Calculated properties

[r2SCAN+rVV10] Im-3m Na(110) on Fd-3m Gd2Sn2O7(110) (remark: this method failed a lab check: work of separation): W_sep = 1.35 J m⁻²
[r2SCAN+rVV10 with HSE06 band edges] face-centered cubic gold(110) contact to cubic rubidium hexachloroplumbate (110) (remark: this method failed a lab check: a barrier's change between two metals on one substrate): electron barrier height = -0.000786 eV, hole barrier height = 2.28 eV
[r2SCAN+rVV10] L12-ordered CuAu3(111)/trigonal gallium arsenate (0001) interface (remark: this method failed a lab check: work of separation): W_sep = 1.09 J m⁻²
[HSE06 with r2SCAN's spin-orbit shift] 1L-WSSe/1L-platinum diselenide: calculated E_g(PtSe2) = 1.74 eV, calculated E_g(WSSe) = 1.90 eV
[r2SCAN+rVV10 with HSE06 band edges] Fd-3m CoAl2O4(100) on Fm-3m MgO(100): hole barrier from CoAl2O4 into MgO = -0.155 eV, electron barrier from MgO into CoAl2O4 = -1.76 eV
[r2SCAN+rVV10] bct indium(110)/antifluorite diiridium phosphide (111) interface, fit 4: W_sep = 2.57 J m⁻², d_min (film–substrate) = 2.69 angstrom, CPD = -0.919 eV
[r2SCAN+rVV10 with HSE06 band edges] tetragonal manganese(II) fluoride (100)/trigonal silica(01-11) heterojunction: hole barrier from MnF2 into SiO2 = 2.28 eV, electron barrier from SiO2 into MnF2 = -0.766 eV
[r2SCAN] CuAlTe2 in I-42d: atomic volume = 27 Å3/atom